Computed values

compound	system	method	remark	result
amorphous oxide with a metal composition of In:Ga:Zn = 4:2:3	O atom (bonded to 3 In and 1 Zn; 3.03 Å from the defect) at interstitial H (charge -1; as a hydroxyl; nearest metals In at 2.3 Å, Zn at 2.5 Å, In at 2.6 Å, Zn at 2.8 Å and In at 2.9 Å)	HSE06 on r²SCAN geometries	such values missed their lab check; a learned potential made the glass; metals trap two of the electrons, and in HSE06 such forms are almost never as stable as charge +1; includes a lasting rearrangement of the glass	¹⁷O C_Q -3.47 MHz
dissociation of SeI4 into SeI3 and I in the gas phase	-	B2GP-PLYP-D3(BJ)//ωB97X-D3(BJ)	not checked against measurements	bond cleavage energy at 0 K 0.70 eV
the gas-phase dissociative ionization e⁻ + ZrOF → ZrF + O⁺ + 2 e⁻	-	ωB97M-V//ωB97X-D3(BJ)	not checked against measurements; a ground state's spin is unsure	thermodynamic energy threshold E_thr at 0 K 21.31 eV
thermal ALD of Mo on Mo(110) from Mo(C6H6)2, then O2, then NH3	doses: 10 Pa for 2 s then 100 Pa for 10 s then 100 Pa for 10 s, with 5 s purges	a mean-field microkinetic model on RPBE//rev-vdW-DF2 (worse than guessing on published processes)	this model missed its lab check; the model has no sink for the precursor's carbon, so any that stays limits growth; no sign that the precursor is stable; saturation is unsure, as dense layers rebuild the surface	upper temperature limit of the ALD window (scanned from 50 to 400 °C) 250 °C
amorphous oxide with a metal composition of In:Ga:Zn = 1:3:6	O atom (bonded to 4 Zn; 3.72 Å from the defect) at interstitial H (charge -1; as a hydroxyl; nearest metals Zn at 2.4 Å, Zn at 2.4 Å, In at 2.6 Å, Zn at 2.7 Å and Zn at 2.7 Å)	HSE06 on r²SCAN geometries	such values missed their lab check; a learned potential made the glass; metals trap two of the electrons, and in HSE06 such forms are almost never as stable as charge +1	¹⁷O C_Q 2.90 MHz
amorphous Si3N4 with 4.3 NH2 and 4.3 NH per nm²	bis(ethylcyclopentadienyl)ruthenium adsorbed on a full inhibitor layer of benzoic acid (bound by PhCOOH + NH2* → C7H5O2* + NH3; 4.3 per nm²), 1.16 nm² cell, gas at 10 Pa	transition-state theory on rev-vdW-DF2//r²SCAN+rVV10	not checked against measurements; one patch of a glass that a learned potential made; the slab has a lower form; with estimated vibrations	lg θeq for molecular adsorption at 250 °C, with no reactions considered -9.0
Ti-site-substituted SrTiO3 in the perovskite structure (1 Ge per 4 f.u.)	P4/m structure at its equilibrium lattice parameters	HSE06 on r²SCAN+rVV10 geometries	not checked against measurements	theoretical band gap 3.5 eV
wurtzite ZnO with Al on 12.5% of the cation sites and compensating vacancies on 6.25% of the cation sites	stress-free, one quasi-random Zn39Al6O48 cell	DFT (PBEsol)	the same calculation in r2SCAN+rVV10 missed its lab check	high-frequency dielectric constant perpendicular to the c axis 4.46; extraordinary component of the high-frequency dielectric tensor, E ∥ c 4.54